1. zinc-blende CdS, Ni_i defect, with the pure elements as reservoirs: r2SCAN with HSE06 band edges (remark: a lower state may be missing; not checked against measurements) formation energy with the Fermi level at midgap 1.05 eV, most stable charge state with the Fermi level at midgap 1 e
2. Si vacancy decorated with 2 H atoms near the interface of HfO2 on Si(001), 3.1 Å into the Si from interface 1, the upper (001) face of Si against HfO2: r2SCAN (remark: one site in one model; one charge is only metastable; the passivant doesn't stay bonded at the defect; includes a wider rearrangement of the stack; its rebonding leaves an atom further out short of a bond; its depth differs with its charge; the same calculation in HSE06 missed its lab check) ε(+4/0) − E_VBM, Si -0.07 eV
3. aqueous acid-hydrolysis intermediate for In-P bond cleavage in the InP cluster model In(OH)2(H2O)-PH2 with H3O⁺, 4 further explicit waters, etchant at 1 mol/L, hydrolysis; at this point: with the bond whole and no new group other than water on the metal: B3LYP-D4/C-PCM internuclear distance of the scissile In–P bond to the leaving group 2.711 Å
4. fluorinated cubic bixbyite Y2O3(111) (initial bridging F density 3.1 nm⁻²) at an adsorbed HF coverage of 2.1 nm⁻², 1.94 nm² cell: r2SCAN+rVV10 nbb,broken per simulation cell 0
5. HCHO* → CH2* + O* on ethylbenzene-precovered Ru(0001) (1.3 molecules/nm²), 1.59 nm² cell, PhEt: ethylbenzene: rev-vdW-DF2 (remark: this method missed its lab check on clean surfaces' barriers; any barrier to entering the layer is left out) Ea,app (from the gas-phase reactant) -0.50 eV
6. amorphous In-Ga-O with In:Ga = 1:5, O atom (bonded to 1 In and 2 Ga; 3.57 Å from the defect) at interstitial H (charge +1; as a hydroxyl; nearest metals Ga at 2.5 Å, Ga at 2.6 Å, In at 2.7 Å, Ga at 3.2 Å and Ga at 3.4 Å): HSE06 on r2SCAN geometries (remark: such values missed their lab check; a learned potential made the glass; includes a lasting rearrangement of the glass) ¹⁷O quadrupole coupling constant (C_Q) 3.57 MHz
7. dimerized Ge(100)-(2×1) with one terminal Ge-H bond per dimer atom, etch step (*Ge)2(*GeH)Ge(OH) + HF(g) → (*Ge)2GeF(OH) + *GeH2 (HF breaking the Ge-Ge dimer bond), 1.28 nm² cell: HSE06-D3(BJ)//r2SCAN+rVV10 (remark: its k-points omit Γ, so the gap may be too wide) computed Eg of the thin slab before reaction, surface states included 1.75 eV, pre-reaction highest occupied energy level of the slab with respect to vacuum -5.12 eV, slab LUMO energy vs. vacuum before the reaction step -3.37 eV, computed E_gap (thin slab, incl. surface states, TS) 1.63 eV, computed gap between the highest occupied and lowest unoccupied levels of the thin slab with adsorbed products, including surface states 1.83 eV
8. amorphous In-Zn-O with In:Zn = 1:1, Zn atom (bonded to 4 O; 3.81 Å from the defect) at an O vacancy holding one H (charge +1; as H on metal; the missing O was bonded to 3 In; nearest metals In at 1.9 Å, In at 2.3 Å, In at 2.6 Å, Zn at 3.3 Å and Zn at 3.3 Å): HSE06 on r2SCAN geometries (remark: such values missed their lab check; a learned potential made the glass; includes a lasting rearrangement of the glass) ⁶⁷Zn NQCC (C_Q) 35.5 MHz
9. zinc-blende GeSi, Au_Si defect, an ordered alloy, charge 0, spin 1/2, about Cs symmetry, nucleus: Ge with 3 Si at 2.35 to 2.39 Å and 1 Au at 2.43 Å, 4.06 Å from the atom with the most spin: PBEsol on HSE06 geometries (remark: not the lowest state that a search found; the ground state is unsure; sensitive to the k-mesh) N↑ − N↓ in the atom's Voronoi cell 0.021 electrons
10. hydroxylated bixbyite In2O3(111), with 3.4 bridging OH per nm², reaction O-H* + O-InCl2* → (O)2InCl* + HCl (later ligand exchange; following O-H* + InCl3 → O-InCl2* + HCl; the grafted In is bonded to one O and one OH of the surface), 1.78 nm² cell: RPBE//r2SCAN+rVV10 (remark: not checked against measurements) reaction energy with products at infinite separation 2.17 eV, E_rxn to the isolated products, best site sampled 1.71 eV, pre-desorption reaction energy (to adsorbed products) 2.16 eV, E_des (product) 0.00 eV
11. hydroxylated α-Al2O3(0001), with 15.3 bridging OH per nm², band of the antisymmetric deformation of CH3 bonded to C (mixed with the scissor of CH2 bonded to two C; 2 modes per cell) at the reacting site after the step O-H* + Si(nPr)Cl3 → O-Si(nPr)Cl2* + HCl, 1.4 nm² cell: rev-vdW-DF2 (remark: such values missed their lab check in r2SCAN+rVV10; the product may have lower forms) harmonic vibrational frequency (intensity-weighted average) 1445 cm⁻¹
12. low-cristobalite SiO2(101) (single-silanol coverage: 4.9 nm⁻²), band of the rock of CH2 bonded to C and N (mixed with the rock of CH3 bonded to C; the lower in wavenumber of 2 such; 2 modes per cell) at the reacting site after the step O-SiMe3* + SiH2(NEt2)2 → O-SiH2(NEt2)* + SiMe3(NEt2) (earlier: SiMe3(NMe2) binds at O-H and loses NMe2 as HNMe2), 1.6 nm² cell: r2SCAN+rVV10 (remark: the product may have lower forms) contribution of the assigned motion to the band 45 %
13. gaseous RhI4, name: rhodium tetraiodide: G0W0@ωB97X-D3(BJ)//ωB97X-D3(BJ) (remark: not checked against measurements) binding energy of occupied level 1, counted from the highest, with levels of like energy grouped 8.8 eV, binding energy of occupied level 2, counted from the highest, with levels of like energy grouped 9.0 eV, binding energy of occupied level 3, counted from the highest, with levels of like energy grouped 9.1 eV, binding energy of occupied level 4, counted from the highest, with levels of like energy grouped 9.2 eV, binding energy of occupied level 5, counted from the highest, with levels of like energy grouped 9.3 eV, binding energy of occupied level 6, counted from the highest, with levels of like energy grouped 9.3 eV
14. the aqueous cleavage of the Si-O bond of SiF3-OSiH3 (a cluster model of SiO2) by water, 4 further explicit waters, in pure water, associative path: ωB97M-V/C-PCM//B3LYP-D4 (remark: this method missed its lab check) Gibbs free energy of activation ΔG‡ at 25 °C for the greatest climb from the reactants or any previously reached minimum 39.6 kJ mol⁻¹, base-10 logarithm of the per-bond Eyring rate (s⁻¹) in neat water at 25 °C 5.9
15. silicon (100) (clean p(2×2) buckled-dimer starting surface, added fluorine coverage 13.5 nm⁻²), one impact of a neutral 25 eV Xe atom, incident along the normal, on a line that passes 0.72 Å from F 1.0 Å above the top and 1.81 Å from Si 0.2 Å below the top, slab at 0 K: RPBE on r2SCAN geometries (remark: not checked against measurements; a longer run might end differently; one trajectory, not a mean) E_final − E_initial (relaxed slab + outgoing species at rest vs. untouched slab + free projectile) 3.81 eV
16. free-standing (111) slab of polar orthorhombic (Pca21) HfO2 with 6 cation layers, polar axis c, with 1 × (OH⁻ added on the positive face and H⁺ added on the negative face), doped with 1 Al for Hf and 1 interstitial H per 45 Å² cell, dopants in the outermost cation layer at the polarization's negative face: PBEsol on r2SCAN+rVV10 geometries (remark: the same calculation in r2SCAN+rVV10 missed its lab check; includes a lasting rearrangement of the host) Al segregation energy with respect to the middle of the slab (negative values favor segregation) -1.250 eV per Al
17. reaction 1/3 [CuI]3(g) + BH3(g) → Cu(s) + BH2I(g) + 1/2 H2(g): rev-vdW-DF2 (remark: this method missed its lab check, putting depositions too far uphill) ΔEel for the reaction -0.60 eV, reaction Gibbs energy at 200 °C with all gaseous species at partial pressures of 1 bar -0.66 eV, reaction Gibbs energy at 300 °C with all gaseous species at partial pressures of 1 bar -0.67 eV, reaction Gibbs energy at 400 °C with all gaseous species at partial pressures of 1 bar -0.68 eV
18. atomic F on the Si-terminated hexagonal MoSi2(10-11) surface, 1.4 F atoms/nm², most stable site: rev-vdW-DF2 largest shift in a host atom's position 0.16 Å, E_strain(host) 0.12 eV
19. interstitial Zn near the interface of amorphous SiO2 on amorphous InGaZnO4 (model 2), 0.7 Å into the amorphous SiO2 from interface 1, bonded to 4 O at charge +2, bonded to 4 O at charge 0: HISS (remark: one site in one model; includes a wider rearrangement of the stack; the same calculation in HSE06 missed its lab check) E(+2/0) − EV, with EV of amorphous InGaZnO4 3.32 eV
20. amorphous SiOₓ (x = 1.5) containing one interstitial Co atom, charge +1, mean over cells: PBEsol on r2SCAN geometries (remark: not checked against measurements; the glass is a bond-switching model) activation barrier for moving 10 Å from the ground-state site 1.81 eV
21. HCOOH* → HCO* + OH* on the Mo(110) surface with 2.3 (EtCp) nm⁻² preadsorbed, 1.75 nm² cell: harmonic transition-state theory on rev-vdW-DF2 (remark: this method missed its lab check on clean surfaces' barriers; any barrier to entering the layer is left out) log₁₀ of the reaction probability per gas-surface collision at 300 °C, without blocking by the layer 0.0
22. Si3N4(0001) (β phase, NH2: 6.0 nm⁻², NH: 6.0 nm⁻²), C atom (in a molecule with no bond to the surface; bonded to 4 C) of intact adsorbed tBuCOOH, coverage 0.67 per nm²: HSE06 ΔSCF on r2SCAN+rVV10 geometries (remark: its lab check passed, but had no case like this) C 1s binding energy (referenced to the vacuum level of the adsorbate-free surface, calibrated to one measured line) 289.65 eV
23. polar Pca2₁ ZrO2 with cation-site fractions of 6.25% La and 6.25% Ta, clamped to the polar phase's (001) plane at 0% biaxial strain, in its own lowest orientation, one quasi-random Zr28La2Ta2O64 cell: r2SCAN+rVV10 ECN of O 3.3, average bond length of O 2.144 Å
24. freestanding (112)-oriented tetragonal Hf0.5Zr0.5O2 (P42/nmc) thin film with a thickness of 7 cation layers, indexed on a 3.6 × 3.6 × 5.2 Å cell, Hf and Zr in alternate planes, bare: r2SCAN+rVV10 (remark: not checked against measurements; it may have no barrier to the lower form; only metastable) ECoN in cation layer 1 (numbered from the side with the higher vacuum level) 5.2, ECoN in cation layer 2 (numbered from the side with the higher vacuum level) 5.8, ECoN in cation layer 3 (numbered from the side with the higher vacuum level) 6.6, ECoN in cation layer 4 (numbered from the side with the higher vacuum level) 6.2, ECoN in cation layer 5 (numbered from the side with the higher vacuum level) 6.6, ECoN in cation layer 6 (numbered from the side with the higher vacuum level) 5.8
25. interstitial Rh atom in organosilicate glass (SiCOH) with 25% CH2 bridges, charge +1, Fermi level at mid-gap, mean over cells' lowest sites: DD-PBE0 on r2SCAN geometries (remark: not checked against measurements; the glass is a bond-switching model; this method may prefer other sites) solution energy relative to an isolated Rh atom -0.96 eV
26. AlN (P63mc), ordered alloy formed by replacing 1 out of every 4 Al atoms with Y, wurtzite structure, neutral Al3YN4 cell of symmetry P3m1, Y fills whole (0001) planes, in shear on (10-10) along [-12-10], other stresses relaxed: HSE06 on r2SCAN geometries (remark: the cell distorts with no load, and only one orientation of that was followed; a plane has slipped, so the cell is no longer wurtzite; on a coarse k-mesh that may miss the band edges) band gap at the r2SCAN peak stress (highest occupied to lowest unoccupied level, zero if the solute adds carriers) 2.88 eV
27. AsGa, Ir_Ga defect, charge +1, spin 1/2, about C3v symmetry, nucleus: As with 4 Ga at 2.45 to 2.46 Å, 6.22 Å from the atom with the most spin, mean of 3 alike: DD-PBE0 on HSE06 geometries (remark: sensitive to the k-mesh; rough, as it's sensitive to the k-mesh) ⁷⁵As NQCC 11.2 MHz
28. a shorted capacitor of tetragonal (P4mm) PbTiO3 (001) between RuO2-ended SrRuO3(001) electrodes, 17 cation planes thick, ending in PbO, cubic perovskite SrRuO3 strained to fit the film, abrupt single-domain model, with Ca in place of all the outermost cations at its top interface, polarized away from the top interface: r2SCAN+rVV10 (remark: the same calculation in HSE06 missed its lab check; sensitive to spin; a band edge is near the Fermi level in r2SCAN+rVV10, so carriers may spill into the film) electron injection barrier at the electrode from which the polarization points away 1.54 eV, Φn (P pointing toward the interface) 0.12 eV, φBp at the interface where P points from the electrode into the film 0.42 eV, Φp (P pointing toward the interface) 1.84 eV
29. As2Se3 (C2/m), Be_As defect, on the 4i site with 6 Se neighbours at a mean 2.68 Å: DD-RSH-CAM (remark: a charge may not be stable; this method missed its lab check) transition level (+/-) above Ev 0.10 eV, transition level (+/-) below Ec 0.83 eV
30. Pd_5 on clean NiAl(110), lowest form found, unreacted with the surface: r2SCAN+rVV10 (remark: this method missed its lab check; a larger cell may hold a lower, longer shape) dissociation energy for loss of one atom as an isolated adatom 0.33 eV
31. amorphous In-Zn-O with In:Zn = 2:1, O atom (bonded to 3 In and 1 Zn; 2.38 Å from the defect) at an O vacancy holding one H (charge -1; as H on metal; the missing O was bonded to 4 In; nearest metals In at 2.0 Å, In at 2.2 Å, In at 2.3 Å, In at 2.6 Å and Zn at 3.5 Å): r2SCAN (remark: not checked against measurements; a learned potential made the glass; it may ionize in a larger cell; metals trap two of the electrons, and in HSE06 such forms are almost never as stable as charge +1; without the cell's charged background, about 0.2 eV higher per unit of positive charge; with the core hole its sign may differ) initial-state O 1s core-level binding energy shift relative to the O average in the defect-free film 0.06 eV, initial-state contribution to the O 1s binding energy shift, referenced to the same atom with no defect present 0.06 eV
32. the aqueous cleavage of the Ge-O bond of Ge(GeH3)2(OH)-OGeH3 (a cluster model of germanium's native oxide) by H2O2 (keeping its O-O bond), 3 further explicit waters, etchant at 1 mol/L, associative path: PBE0-D3(BJ)/SMD//B3LYP-D4 (remark: this method missed its lab check) Gibbs free energy of activation ΔG‡ at 25 °C for the greatest climb from the reactants or any previously reached minimum 83.9 kJ mol⁻¹, log10 of the pseudo-first-order Eyring rate constant per bond in s⁻¹ at 25 °C and 1 mol/L etchant -1.9